Calculations on NbW3Se8 (Pmm2) with GFN1-xTB (tight binding) (remark: without LO-TO splitting) yield a maximum zone-center phonon frequency (no LO-TO splitting) of 303 cm-1.
Calculations on a freestanding sheet of Al2BN3 with PET-MAD-S 1.6 (machine-learned potential) (remark: without LO-TO splitting) yield a maximum zone-center phonon frequency (no LO-TO splitting) of 1170 cm-1.
Calculations on MgZnO2 (P3m1) (+4.5% shear strain between [1-100] and [11-20]) with rigid-ion Morse (force field) (remark: without LO-TO splitting) yield a maximum zone-center phonon frequency (no LO-TO splitting) of 637 cm-1.
Calculations on hexagonal WN (P-6m2) (-1.5% biaxial strain in the (0001) plane) with PET-OMAD-S (machine-learned potential) (remark: without LO-TO splitting) yield a maximum zone-center phonon frequency (no LO-TO splitting) of 477 cm-1.
Calculations on ordered AgInS0.5Se1.5 (C2) with MACE-MPA-0 (machine-learned potential) (remark: without LO-TO splitting) yield a maximum zone-center phonon frequency (no LO-TO splitting) of 280 cm-1.
With DFT-PBE, we obtain for NiFe2 (Fm-3m) (remark: without LO-TO splitting) a maximum zone-center phonon frequency (no LO-TO splitting) of 265 cm-1.
With DFT-PBEsol, we obtain for AcH2 (Fm-3m) (-1.5% uniaxial strain along [111]) (remark: without LO-TO splitting) a maximum zone-center phonon frequency (no LO-TO splitting) of 961 cm-1.
Calculations on YGe2TaO8 (I-4m2) with MACE-MPA-0 (machine-learned potential) (remark: without LO-TO splitting) yield a maximum zone-center phonon frequency (no LO-TO splitting) of 846 cm-1.
With RPBE, we obtain for ordered InP0.5As0.5 (P-4m2) (remark: without LO-TO splitting) a maximum zone-center phonon frequency (no LO-TO splitting) of 272 cm-1.
With PET-OMat-S (machine-learned potential), we obtain for orthorhombic Na2CrO4 (Cmcm) (remark: without LO-TO splitting) a maximum zone-center phonon frequency (no LO-TO splitting) of 935 cm-1.
Calculations on B3N2P (Cm) with MACE-MPA-0+D3(BJ) (machine-learned potential) (remark: doubtful: it relaxed to a cell whose proportions differ from the given one's by over 8%; without LO-TO splitting) yield a maximum zone-center phonon frequency (no LO-TO splitting) of 836 cm-1.
Calculations on L10 AuCu (P4/mmm) (+1% biaxial strain in the (001) plane) with DFT (LDA) (remark: without LO-TO splitting) yield a maximum zone-center phonon frequency (no LO-TO splitting) of 210 cm-1.